| Crystal | Symmetry | Case | Functional | Remark | Result |
|---|---|---|---|---|---|
| hexagonal Ca₂Ag | P-62m, #189 | (10-10) surface plane, 14.1 Å thin film | HSE06 | doubtful | mean density of states in a window of roughly ±0.2 eV centred on E_F 0.656 states/eV per atom |
| RuCoNi | I4mm | - | LDA | - | mean density of states in a window of roughly ±0.2 eV centred on E_F 1.530 states/eV per atom; Fermi-surface average of v_F 2.916 10⁵ m/s; spin polarization ratio near the Fermi energy -9.85 %; highest spin moment of any atom 1.120 μ_B |
| cubic MgZrZn₂ | Fm-3m, #225 | - | HSE06 | - | mean density of states in a window of roughly ±0.2 eV centred on E_F 0.282 states/eV per atom; Fermi-surface average of v_F 6.266 10⁵ m/s |
| monoclinic SrLaGa₂ | P2₁/m, #11 | - | r2SCAN+SOC | - | mean density of states in a window of roughly ±0.2 eV centred on E_F 0.579 states/eV per atom |
| Nb5Bi | Cmmm | (100) surface, 6.9 Å film | HSE06 | doubtful | mean density of states in a window of roughly ±0.2 eV centred on E_F 0.696 states/eV per atom |
| cubic PtCu₃ | Pm-3m, #221 | (311) surface plane, 4.4 Å thin film | PBEsol | - | mean density of states in a window of roughly ±0.2 eV centred on E_F 0.453 states/eV per atom |
| Cu4Si | I4/m | (110) surface, 7.9 Å film | PBEsol | - | mean density of states in a window of roughly ±0.2 eV centred on E_F 0.341 states/eV per atom |
| trigonal CoCuSnBi | P3m1, #156 | (11-20) surface plane, 6.1 Å thin film | LDA | - | mean density of states in a window of roughly ±0.2 eV centred on E_F 0.874 states/eV per atom |
| tetragonal SmNi₂B₂C | I4/mmm, #139 | (100) surface plane, 5.4 Å thin film | HSE06 | - | mean density of states in a window of roughly ±0.2 eV centred on E_F 0.268 states/eV per atom; spin polarization ratio near the Fermi energy 16.48 %; highest spin moment of any atom 5.716 μ_B |
| V6W5Mo | Immm | (001) surface, 6.4 Å film | HSE06 | - | mean density of states in a window of roughly ±0.2 eV centred on E_F 0.809 states/eV per atom |
| cubic YScAuAg | F-43m, #216 | (110) surface plane, 4.9 Å thin film | r2SCAN | doubtful | mean density of states in a window of roughly ±0.2 eV centred on E_F 0.960 states/eV per atom |
| tetragonal CaIrSn₃ | I4mm, #107 | - | LDA | - | mean density of states in a window of roughly ±0.2 eV centred on E_F 0.374 states/eV per atom |
| orthorhombic LaZn₂GaAl | Imm2, #44 | (100) surface plane, 10.5 Å thin film | HSE06 | - | mean density of states in a window of roughly ±0.2 eV centred on E_F 0.456 states/eV per atom |
| trigonal dihafnium sulfide | P-3m1, #164 | - | PBEsol | - | mean density of states in a window of roughly ±0.2 eV centred on E_F 0.281 states/eV per atom; Fermi-surface average of v_F 4.942 10⁵ m/s |
| tetragonal Zr₄PtGa | I422, #97 | - | mBEEF | - | mean density of states in a window of roughly ±0.2 eV centred on E_F 1.047 states/eV per atom |
| trigonal Mo₂Al | P-3m1, #164 | (10-11) surface plane, 8.8 Å thin film | v2-sregTM | - | mean density of states in a window of roughly ±0.2 eV centred on E_F 0.684 states/eV per atom |